Computed values

When Ta<sub>4</sub>V<sub>4</sub>FeCo<sub>3</sub> (P422) is calculated with HSE12 (remark: doubtful: the cell isn't fully relaxed), the computed band gap is 0.0 eV. When the (10-10) WNi<sub>2</sub> surface (P6/mmm) (14.0 Å film) is calculated with AM05, the computed band gap is 0.0 eV. We ran r²SCAN+D3(BJ) on the (010) Cd<sub>4</sub>HgSe<sub>2</sub>Te<sub>3</sub> surface (R3m) (4.5 Å film) and found that its computed band gap is 2.1 eV. When a sheet of HfTe2 (R-3m) (1 layer) is calculated with HSE06+D3(BJ) (remark: doubtful), the computed band gap is 0.2 eV. When SrTiO<sub>3</sub> (R3m) is calculated with r2SCAN, the computed band gap is 2.4 eV. In the lab, SrTiO3 (cubic perovskite, Pm-3m) shows a band gap of 3.2 eV. We ran PBEsol on the (11-20) NaTmS<sub>2</sub> surface (R-3m) (3.9 Å film) and found that its computed band gap is 0.0 eV. We ran HSE06 on Ta3WC2N2 (Pmm2) and found that its computed band gap is 0.0 eV. We ran LDA on the (010) surface of Bi3AsS3 (P21/m) (6.2 Å film) and found that its computed band gap is 0.2 eV.